anatase TiO₂ supercell of 12 formula units with 2 Mg and 4 Ta substituting for Ti, most stable of the configurations tested, unstressed P1̄ structure, axes as in ideal anatase with a ≤ b / LDA (remark: the same calculation in r2SCAN+rVV10 missed its lab check) / a-axis soft-mode frequency 122 cm⁻¹ / soft TO mode frequency for E ∥ b 257 cm⁻¹ / soft-mode frequency ω_s in the c direction 342 cm⁻¹ / soft-mode share of the a-axis lattice permittivity 0.12 / soft-mode dielectric strength normalised to the sum over all polar phonons (E ∥ b) 0.24 / soft-mode fraction of the ionic dielectric constant along c 0.10
TiO₂ in the anatase structure, (001) film strained 50% of the way to the lattice of LaNiO3, space group I41/amd, the ideal anatase cell's axes a ≤ b / r2SCAN+rVV10 (remark: this method missed its lab check; r2SCAN+rVV10 missed a lab check of how strain shifts anatase's soft mode) / a-axis soft-mode frequency 231 cm⁻¹ / soft TO mode frequency for E ∥ b 231 cm⁻¹ / soft-mode frequency ω_s in the c direction 343 cm⁻¹ / soft-mode share of the a-axis lattice permittivity 0.85 / soft-mode dielectric strength normalised to the sum over all polar phonons (E ∥ b) 0.85 / soft-mode fraction of the ionic dielectric constant along c 1
MgO in the rock-salt structure with Be occupying 2 of the 16 Mg sites in the cell, one quasi-random atomic arrangement, (111) film strained +2% along both in-plane directions, symmetry P1, pseudo-cubic axes a, b, c from shortest to longest / LDA (remark: the same calculation in r2SCAN+rVV10 missed its lab check; r2SCAN+rVV10 missed a lab check of how strain shifts anatase's soft mode) / a-axis soft-mode frequency 419 cm⁻¹ / soft TO mode frequency for E ∥ b 419 cm⁻¹ / soft-mode frequency ω_s in the c direction 383 cm⁻¹ / soft-mode share of the a-axis lattice permittivity 0.11 / soft-mode dielectric strength normalised to the sum over all polar phonons (E ∥ b) 0.11 / soft-mode fraction of the ionic dielectric constant along c 0.14
perovskite SrHfO₃ supercell of 8 formula units with 1 Hf replaced by Ga and 1 H added interstitially, most favorable arrangement found, cell and ions relaxed, space group P1, referred to pseudo-cubic axes a ≤ b ≤ c / LDA (remark: the same calculation in r2SCAN+rVV10 missed its lab check) / a-axis soft-mode frequency 242 cm⁻¹ / soft TO mode frequency for E ∥ b 224 cm⁻¹ / soft-mode frequency ω_s in the c direction 189 cm⁻¹ / soft-mode share of the a-axis lattice permittivity 0.11 / soft-mode dielectric strength normalised to the sum over all polar phonons (E ∥ b) 0.09 / soft-mode fraction of the ionic dielectric constant along c 0.10
Sn-doped rutile TiO₂ (1 Sn replacing Ti in 8 formula units), (110)-oriented film under 0% epitaxial strain, C2/m symmetry, axes of the ideal rutile cell, a ≤ b / r2SCAN+rVV10 (remark: this method missed its lab check; r2SCAN+rVV10 missed a lab check of how strain shifts anatase's soft mode; undoped rutile TiO2 comes out much too soft) / a-axis soft-mode frequency 44 cm⁻¹ / soft TO mode frequency for E ∥ b 44 cm⁻¹ / soft-mode frequency ω_s in the c direction 86 cm⁻¹ / soft-mode share of the a-axis lattice permittivity 0.50 / soft-mode dielectric strength normalised to the sum over all polar phonons (E ∥ b) 0.50 / soft-mode fraction of the ionic dielectric constant along c 0.57
Mg-substituted SrTiO₃ perovskite (1 Mg replacing Ti, 1 O vacancy, 4-f.u. cell), lowest-energy configuration found, zero stress, space group Pm, pseudocubic axes with a ≤ b ≤ c / LDA (remark: the same calculation in r2SCAN+rVV10 missed its lab check; the cell is polar, so this may be a frozen ferroelectric's response; omits the quantum motion that keeps real SrTiO3 non-polar) / a-axis soft-mode frequency 131 cm⁻¹ / soft TO mode frequency for E ∥ b 51 cm⁻¹ / soft-mode frequency ω_s in the c direction 48 cm⁻¹ / soft-mode share of the a-axis lattice permittivity 0.19 / soft-mode dielectric strength normalised to the sum over all polar phonons (E ∥ b) 0.41 / soft-mode fraction of the ionic dielectric constant along c 0.63
Ge-doped rutile TiO₂ (1 Ge replacing Ti in 8 formula units), coherent epitaxial (101) film on RuO₂ substrate, space group P1̄, parent rutile axes / r2SCAN+rVV10 (remark: this method missed its lab check; r2SCAN+rVV10 missed a lab check of how strain shifts anatase's soft mode; undoped rutile TiO2 comes out much too soft) / a-axis soft-mode frequency 86 cm⁻¹ / soft TO mode frequency for E ∥ b 86 cm⁻¹ / soft-mode frequency ω_s in the c direction 113 cm⁻¹ / soft-mode share of the a-axis lattice permittivity 0.21 / soft-mode dielectric strength normalised to the sum over all polar phonons (E ∥ b) 0.11 / soft-mode fraction of the ionic dielectric constant along c 0.33
SrTiO₃ (perovskite, 4 f.u. cell, 1 Ba in place of Sr), (001) film at +1% biaxial strain, space group Pmm2, pseudocubic axes a ≤ b / r2SCAN+rVV10 (remark: this method missed its lab check; for one orientation of the dopants; the cell is polar, so this may be a frozen ferroelectric's response; r2SCAN+rVV10 missed a lab check of how strain shifts anatase's soft mode; omits the quantum motion that keeps real SrTiO3 non-polar) / a-axis soft-mode frequency 119 cm⁻¹ / soft TO mode frequency for E ∥ b 119 cm⁻¹ / soft-mode frequency ω_s in the c direction 99 cm⁻¹ / soft-mode share of the a-axis lattice permittivity 0.19 / soft-mode dielectric strength normalised to the sum over all polar phonons (E ∥ b) 0.19 / soft-mode fraction of the ionic dielectric constant along c 0.56
S-doped rutile TiO₂ (1 S replacing O in 8 formula units), stress-free, space group Cm, the ideal rutile cell's axes a ≤ b / PBEsol (remark: the same calculation in r2SCAN+rVV10 missed its lab check; the cell is polar, so this may be a frozen ferroelectric's response; undoped rutile TiO2 comes out much too soft) / a-axis soft-mode frequency 90 cm⁻¹ / soft TO mode frequency for E ∥ b 90 cm⁻¹ / soft-mode frequency ω_s in the c direction 131 cm⁻¹ / soft-mode share of the a-axis lattice permittivity 0.18 / soft-mode dielectric strength normalised to the sum over all polar phonons (E ∥ b) 0.16 / soft-mode fraction of the ionic dielectric constant along c 0.11
anatase-type TiO₂–SnO₂ superlattice with (001) stacking, 3/1 cation monolayers per period, unstressed, P4̄m2 phase, axes as in the undistorted anatase cell, a ≤ b / r2SCAN+rVV10 (remark: this method missed its lab check) / a-axis soft-mode frequency 111 cm⁻¹ / soft TO mode frequency for E ∥ b 111 cm⁻¹ / soft-mode frequency ω_s in the c direction 354 cm⁻¹ / soft-mode share of the a-axis lattice permittivity 0.28 / soft-mode dielectric strength normalised to the sum over all polar phonons (E ∥ b) 0.28 / soft-mode fraction of the ionic dielectric constant along c 0.36
perovskite CaTiO₃ with 1 Sc and 1 Nb both substituting for Ti per 8 formula units, most favorable arrangement found, cell and ions relaxed, space group P1, referred to pseudo-cubic axes a ≤ b ≤ c / PBEsol (remark: the same calculation in r2SCAN+rVV10 missed its lab check; the cell is polar, so this may be a frozen ferroelectric's response) / a-axis soft-mode frequency 56 cm⁻¹ / soft TO mode frequency for E ∥ b 56 cm⁻¹ / soft-mode frequency ω_s in the c direction 70 cm⁻¹ / soft-mode share of the a-axis lattice permittivity 0.51 / soft-mode dielectric strength normalised to the sum over all polar phonons (E ∥ b) 0.15 / soft-mode fraction of the ionic dielectric constant along c 0.25
SrTiO₃ (perovskite, 8 f.u. cell, 1 Zn in place of Sr), stress-free, space group Amm2, pseudocubic axes a ≤ b ≤ c / LDA (remark: the same calculation in r2SCAN+rVV10 missed its lab check; the cell is polar, so this may be a frozen ferroelectric's response; omits the quantum motion that keeps real SrTiO3 non-polar) / a-axis soft-mode frequency 87 cm⁻¹ / soft TO mode frequency for E ∥ b 157 cm⁻¹ / soft-mode frequency ω_s in the c direction 157 cm⁻¹ / soft-mode share of the a-axis lattice permittivity 0.25 / soft-mode dielectric strength normalised to the sum over all polar phonons (E ∥ b) 0.11 / soft-mode fraction of the ionic dielectric constant along c 0.11
Mg-substituted SrHfO₃ perovskite (1 Mg replacing Hf, 1 O vacancy, 8-f.u. cell), most favorable arrangement found, cell and ions relaxed, space group P1, referred to pseudo-cubic axes a ≤ b ≤ c / PBEsol (remark: the same calculation in r2SCAN+rVV10 missed its lab check) / a-axis soft-mode frequency 243 cm⁻¹ / soft TO mode frequency for E ∥ b 191 cm⁻¹ / soft-mode frequency ω_s in the c direction 208 cm⁻¹ / soft-mode share of the a-axis lattice permittivity 0.11 / soft-mode dielectric strength normalised to the sum over all polar phonons (E ∥ b) 0.14 / soft-mode fraction of the ionic dielectric constant along c 0.14
PrAlO₃ in its perovskite form, R3̄c phase, no external stress, a ≤ b ≤ c in pseudocubic notation / PBEsol (remark: the same calculation in r2SCAN+rVV10 missed its lab check) / a-axis soft-mode frequency 153 cm⁻¹ / soft TO mode frequency for E ∥ b 153 cm⁻¹ / soft-mode frequency ω_s in the c direction 153 cm⁻¹ / soft-mode share of the a-axis lattice permittivity 0.38 / soft-mode dielectric strength normalised to the sum over all polar phonons (E ∥ b) 0.38 / soft-mode fraction of the ionic dielectric constant along c 0.38
Ruddlesden-Popper Sr4Ti3O10, (001) film at +0.5% biaxial strain, space group Cmc21, the ideal Ruddlesden-Popper cell's axes a ≤ b / PBEsol (remark: the same calculation in r2SCAN+rVV10 missed its lab check; functionals disagree on whether it's polar; the cell is polar, so this may be a frozen ferroelectric's response; its symmetry isn't settled; r2SCAN+rVV10 missed a lab check of how strain shifts anatase's soft mode) / a-axis soft-mode frequency 39 cm⁻¹ / soft TO mode frequency for E ∥ b 39 cm⁻¹ / soft-mode frequency ω_s in the c direction 173 cm⁻¹ / soft-mode share of the a-axis lattice permittivity 0.62 / soft-mode dielectric strength normalised to the sum over all polar phonons (E ∥ b) 0.62 / soft-mode fraction of the ionic dielectric constant along c 0.32
rutile TiO2 with 1 Mg for Ti and 2 Sb for Ti in 8 formula units, lowest arrangement found, stress-free, space group Imm2, the ideal rutile cell's axes a ≤ b / LDA (remark: the same calculation in r2SCAN+rVV10 missed its lab check; the cell is polar, so this may be a frozen ferroelectric's response; undoped rutile TiO2 comes out much too soft) / a-axis soft-mode frequency 54 cm⁻¹ / soft TO mode frequency for E ∥ b 54 cm⁻¹ / soft-mode frequency ω_s in the c direction 163 cm⁻¹ / soft-mode share of the a-axis lattice permittivity 0.58 / soft-mode dielectric strength normalised to the sum over all polar phonons (E ∥ b) 0.58 / soft-mode fraction of the ionic dielectric constant along c 0.13
TiO₂:Bi,Ta (rutile, 1 Bi_Ti + 1 Ta_Ti in 8 f.u.), most stable of the configurations tested, unstressed, monoclinic Cm, axes as in ideal rutile with a ≤ b / PBEsol (remark: the same calculation in r2SCAN+rVV10 missed its lab check; the cell is polar, so this may be a frozen ferroelectric's response; undoped rutile TiO2 comes out much too soft) / a-axis soft-mode frequency 196 cm⁻¹ / soft TO mode frequency for E ∥ b 196 cm⁻¹ / soft-mode frequency ω_s in the c direction 89 cm⁻¹ / soft-mode share of the a-axis lattice permittivity 0.44 / soft-mode dielectric strength normalised to the sum over all polar phonons (E ∥ b) 0.44 / soft-mode fraction of the ionic dielectric constant along c 0.25
perovskite SrZrO3 with 6 Ca for Sr in 8 formula units, one quasi-random cell, stress-free, space group P21/m, pseudocubic axes a ≤ b ≤ c / PBEsol (remark: the same calculation in r2SCAN+rVV10 missed its lab check) / a-axis soft-mode frequency 93 cm⁻¹ / soft TO mode frequency for E ∥ b 104 cm⁻¹ / soft-mode frequency ω_s in the c direction 187 cm⁻¹ / soft-mode share of the a-axis lattice permittivity 0.55 / soft-mode dielectric strength normalised to the sum over all polar phonons (E ∥ b) 0.15 / soft-mode fraction of the ionic dielectric constant along c 0.17
BaZrO₃ in its perovskite form, R3̄c film in (111) orientation, strained +2% along both in-plane directions, a ≤ b ≤ c in the pseudocubic basis / LDA (remark: the same calculation in r2SCAN+rVV10 missed its lab check; r2SCAN+rVV10 missed a lab check of how strain shifts anatase's soft mode) / a-axis soft-mode frequency 101 cm⁻¹ / soft TO mode frequency for E ∥ b 101 cm⁻¹ / soft-mode frequency ω_s in the c direction 101 cm⁻¹ / soft-mode share of the a-axis lattice permittivity 0.36 / soft-mode dielectric strength normalised to the sum over all polar phonons (E ∥ b) 0.10 / soft-mode fraction of the ionic dielectric constant along c 0.10
rutile TiO2 with 1 Si for Ti in 8 formula units, (110) film clamped to the lattice of IrO2, space group Cm, the ideal rutile cell's axes a ≤ b / PBEsol (remark: the same calculation in r2SCAN+rVV10 missed its lab check; for one orientation of the dopants; the cell is polar, so this may be a frozen ferroelectric's response; r2SCAN+rVV10 missed a lab check of how strain shifts anatase's soft mode; undoped rutile TiO2 comes out much too soft) / a-axis soft-mode frequency 127 cm⁻¹ / soft TO mode frequency for E ∥ b 127 cm⁻¹ / soft-mode frequency ω_s in the c direction 200 cm⁻¹ / soft-mode share of the a-axis lattice permittivity 0.13 / soft-mode dielectric strength normalised to the sum over all polar phonons (E ∥ b) 0.13 / soft-mode fraction of the ionic dielectric constant along c 0.11
TiO₂ in the rutile structure, (110) film strained 50% of the way to the lattice of SnO2, space group Ima2, the ideal rutile cell's axes a ≤ b / PBEsol (remark: the same calculation in r2SCAN+rVV10 missed its lab check; the cell is polar, so this may be a frozen ferroelectric's response; its symmetry isn't settled; r2SCAN+rVV10 missed a lab check of how strain shifts anatase's soft mode; undoped rutile TiO2 comes out much too soft) / a-axis soft-mode frequency 112 cm⁻¹ / soft TO mode frequency for E ∥ b 112 cm⁻¹ / soft-mode frequency ω_s in the c direction 29 cm⁻¹ / soft-mode share of the a-axis lattice permittivity 0.75 / soft-mode dielectric strength normalised to the sum over all polar phonons (E ∥ b) 0.75 / soft-mode fraction of the ionic dielectric constant along c 0.61
anatase TiO₂ supercell of 8 formula units with 2 Y and 1 W substituting for Ti, most stable of the configurations tested, unstressed, P1 space group, axes in the ideal anatase setting with a ≤ b / LDA (remark: the same calculation in r2SCAN+rVV10 missed its lab check; the anatase cell is partly reconstructed; the cell is polar, so this may be a frozen ferroelectric's response) / a-axis soft-mode frequency 473 cm⁻¹ / soft TO mode frequency for E ∥ b 36 cm⁻¹ / soft-mode frequency ω_s in the c direction 36 cm⁻¹ / soft-mode share of the a-axis lattice permittivity 0.09 / soft-mode dielectric strength normalised to the sum over all polar phonons (E ∥ b) 0.77 / soft-mode fraction of the ionic dielectric constant along c 0.12
a (111) superlattice of perovskite SrTiO3 and SrSnO3, 1 and 1 cation planes in turn, stress-free, space group P21/c, pseudocubic axes a ≤ b ≤ c / PBEsol (remark: the same calculation in r2SCAN+rVV10 missed its lab check; omits the quantum motion that keeps real SrTiO3 non-polar) / a-axis soft-mode frequency 144 cm⁻¹ / soft TO mode frequency for E ∥ b 136 cm⁻¹ / soft-mode frequency ω_s in the c direction 136 cm⁻¹ / soft-mode share of the a-axis lattice permittivity 0.24 / soft-mode dielectric strength normalised to the sum over all polar phonons (E ∥ b) 0.15 / soft-mode fraction of the ionic dielectric constant along c 0.15
Ruddlesden-Popper Ba3Hf2O7, (001) film at +2% biaxial strain, space group Cmcm, the ideal Ruddlesden-Popper cell's axes a ≤ b / LDA (remark: the same calculation in r2SCAN+rVV10 missed its lab check; functionals give different space groups; r2SCAN+rVV10 missed a lab check of how strain shifts anatase's soft mode) / a-axis soft-mode frequency 77 cm⁻¹ / soft TO mode frequency for E ∥ b 77 cm⁻¹ / soft-mode frequency ω_s in the c direction 122 cm⁻¹ / soft-mode share of the a-axis lattice permittivity 0.47 / soft-mode dielectric strength normalised to the sum over all polar phonons (E ∥ b) 0.47 / soft-mode fraction of the ionic dielectric constant along c 0.25
Er-substituted SrTiO₃ perovskite (2 Er replacing Ti, 1 O vacancy, 4-f.u. cell), lowest-energy configuration found, zero stress, space group Pm, pseudocubic axes with a ≤ b ≤ c / PBEsol (remark: the same calculation in r2SCAN+rVV10 missed its lab check; omits the quantum motion that keeps real SrTiO3 non-polar) / a-axis soft-mode frequency 142 cm⁻¹ / soft TO mode frequency for E ∥ b 193 cm⁻¹ / soft-mode frequency ω_s in the c direction 131 cm⁻¹ / soft-mode share of the a-axis lattice permittivity 0.11 / soft-mode dielectric strength normalised to the sum over all polar phonons (E ∥ b) 0.13 / soft-mode fraction of the ionic dielectric constant along c 0.15
Ge-doped rutile TiO₂ (1 Ge replacing Ti in 8 formula units), (110)-oriented film under -2% epitaxial strain, C2/m symmetry, axes of the ideal rutile cell, a ≤ b / PBEsol (remark: the same calculation in r2SCAN+rVV10 missed its lab check; for one orientation of the dopants; r2SCAN+rVV10 missed a lab check of how strain shifts anatase's soft mode; undoped rutile TiO2 comes out much too soft) / a-axis soft-mode frequency 79 cm⁻¹ / soft TO mode frequency for E ∥ b 79 cm⁻¹ / soft-mode frequency ω_s in the c direction 225 cm⁻¹ / soft-mode share of the a-axis lattice permittivity 0.18 / soft-mode dielectric strength normalised to the sum over all polar phonons (E ∥ b) 0.18 / soft-mode fraction of the ionic dielectric constant along c 0.30
(001) MgO/BeO superlattice in the rock-salt structure, 5/1 periodicity in cation planes, mechanically free, P21 space group, pseudocubic axes chosen so that a ≤ b / PBEsol (remark: the same calculation in r2SCAN+rVV10 missed its lab check; functionals give different space groups) / a-axis soft-mode frequency 382 cm⁻¹ / soft TO mode frequency for E ∥ b 381 cm⁻¹ / soft-mode frequency ω_s in the c direction 206 cm⁻¹ / soft-mode share of the a-axis lattice permittivity 0.40 / soft-mode dielectric strength normalised to the sum over all polar phonons (E ∥ b) 0.57 / soft-mode fraction of the ionic dielectric constant along c 0.30
Nb-substituted BaTiO₃ perovskite (2 Nb replacing Ti, 1 Ba vacancy, 8-f.u. cell), lowest-energy configuration found, zero stress, space group Cm, pseudocubic axes with a ≤ b ≤ c / PBEsol (remark: the same calculation in r2SCAN+rVV10 missed its lab check; the cell is polar, so this may be a frozen ferroelectric's response) / a-axis soft-mode frequency 195 cm⁻¹ / soft TO mode frequency for E ∥ b 195 cm⁻¹ / soft-mode frequency ω_s in the c direction 95 cm⁻¹ / soft-mode share of the a-axis lattice permittivity 0.08 / soft-mode dielectric strength normalised to the sum over all polar phonons (E ∥ b) 0.08 / soft-mode fraction of the ionic dielectric constant along c 0.14
rutile TiO₂/HfO₂ (001) superlattice, 1 and 1 cation planes in turn, stress-free, space group Cmm2, the ideal rutile cell's axes a ≤ b / LDA (remark: the same calculation in r2SCAN+rVV10 missed its lab check; the cell is polar, so this may be a frozen ferroelectric's response; undoped rutile TiO2 comes out much too soft) / a-axis soft-mode frequency 186 cm⁻¹ / soft TO mode frequency for E ∥ b 186 cm⁻¹ / soft-mode frequency ω_s in the c direction 292 cm⁻¹ / soft-mode share of the a-axis lattice permittivity 0.40 / soft-mode dielectric strength normalised to the sum over all polar phonons (E ∥ b) 0.40 / soft-mode fraction of the ionic dielectric constant along c 0.95
KTaO₃ in its perovskite form, P4mm phase, (001) film, biaxial strain of -1%, a ≤ b in pseudocubic notation / LDA (remark: the same calculation in r2SCAN+rVV10 missed its lab check; functionals disagree on how polar it is; the cell is polar, so this may be a frozen ferroelectric's response; r2SCAN+rVV10 missed a lab check of how strain shifts anatase's soft mode; the soft mode is very sensitive to the pseudopotentials) / a-axis soft-mode frequency 141 cm⁻¹ / soft TO mode frequency for E ∥ b 141 cm⁻¹ / soft-mode frequency ω_s in the c direction 59 cm⁻¹ / soft-mode share of the a-axis lattice permittivity 0.81 / soft-mode dielectric strength normalised to the sum over all polar phonons (E ∥ b) 0.81 / soft-mode fraction of the ionic dielectric constant along c 0.98
rock-salt MgO with 8 Sr for Mg in 16 formula units, one quasi-random cell, stress-free, space group P1, pseudocubic axes a ≤ b ≤ c / r2SCAN+rVV10 (remark: this method missed its lab check) / a-axis soft-mode frequency 224 cm⁻¹ / soft TO mode frequency for E ∥ b 100 cm⁻¹ / soft-mode frequency ω_s in the c direction 92 cm⁻¹ / soft-mode share of the a-axis lattice permittivity 0.14 / soft-mode dielectric strength normalised to the sum over all polar phonons (E ∥ b) 0.11 / soft-mode fraction of the ionic dielectric constant along c 0.06
rutile TiO₂ supercell (8 formula units) containing 1 oxygen vacancy and 2 Al substituting for Ti, lowest-energy configuration found, (001) film under +1% biaxial strain, space group Cm, ideal rutile axes with a ≤ b / PBEsol (remark: the same calculation in r2SCAN+rVV10 missed its lab check; r2SCAN+rVV10 missed a lab check of how strain shifts anatase's soft mode; undoped rutile TiO2 comes out much too soft) / a-axis soft-mode frequency 251 cm⁻¹ / soft TO mode frequency for E ∥ b 251 cm⁻¹ / soft-mode frequency ω_s in the c direction 129 cm⁻¹ / soft-mode share of the a-axis lattice permittivity 0.17 / soft-mode dielectric strength normalised to the sum over all polar phonons (E ∥ b) 0.17 / soft-mode fraction of the ionic dielectric constant along c 0.54